* Li3B3C20 (Pm-3n): DFT-r2SCAN volume 6.3 Å3/atom
* La2Cu2Te (R-3m): DFT-r2SCAN volume 26.4 Å3/atom
* SrAl2Te4 (I422): DFT-r2SCAN volume 33.9 Å3/atom
* LiCu2Al (Fm-3m): DFT-r2SCAN volume 12.4 Å3/atom
* Rb6In2NHS5 (P1): r2SCAN+rVV10 volume 28.7 Å3/atom
* GeB4O7 (P-1): DFT-r2SCAN volume 13.3 Å3/atom
* CsInS2 (C2/c): r2SCAN+rVV10 volume 31.5 Å3/atom
* BaPaHfSiN3 (Cmcm): r2SCAN+rVV10 volume 17.3 Å3/atom
* GeAs2O5 (P21): DFT-r2SCAN volume 16.8 Å3/atom
* La2Pd8Si3As2 (Cmce): DFT-r2SCAN volume 18.1 Å3/atom
* LiHgI3 (P1): r2SCAN+rVV10 volume 36.9 Å3/atom
* Cd4Zn4S7 (F-43m): DFT-r2SCAN volume 21.6 Å3/atom
* Ta2W6CoAl (Pmma): DFT-r2SCAN volume 15.6 Å3/atom
* Cs16Ag8Bi7IrBr48 (I4/m): HSEsol volume 34.4 Å3/atom
* InSbS3 (Pnma): HSE06+D3 volume 22.5 Å3/atom
* KSc24B12Sb6N15 (P-31m): DFT-PBEsol volume 13.8 Å3/atom
* NdPtPb (P-62m): DFT-r2SCAN volume 24.0 Å3/atom
* germanium arsenide (P-3m1): DFT-r2SCAN volume 22.4 Å3/atom
* PbFe7(SO4)8(OH)7·H2O (P1): r2SCAN+U+rVV10 volume 10.6 Å3/atom
* BiAlTeO6 (P-31c): DFT-r2SCAN volume 12.4 Å3/atom
* FeCoGa2 (P4/mmm): DFT-r2SCAN volume 12.1 Å3/atom
* ScAl3SiC4 (P3m1): DFT-r2SCAN volume 11.3 Å3/atom
* Co2GaAl (Fm-3m): DFT-r2SCAN volume 11.5 Å3/atom
* wurtsalt ZnZrN2 (P3m1): DFT-r2SCAN volume 12.3 Å3/atom
* HfTaC2 (I41/amd): DFT-r2SCAN volume 11.7 Å3/atom
* Hf3Te2O12 (Ia-3d): DFT-r2SCAN volume 11.6 Å3/atom
* WOs2Ir (Cmcm): DFT-r2SCAN volume 14.4 Å3/atom
* TiGa2Al2 (I4/mmm): DFT-r2SCAN volume 16.1 Å3/atom
* Ti9In4C6 (P63/mmc): DFT-r2SCAN volume 14.0 Å3/atom
* Pd5InAl2 (Pbam): r2SCAN+rVV10 volume 15.1 Å3/atom
* Cu3AsTe4 (Pmn21): DFT-r2SCAN volume 26.4 Å3/atom
* Ca4ScGaAl2O10 (P21/c): DFT-HSE06 volume 12.3 Å3/atom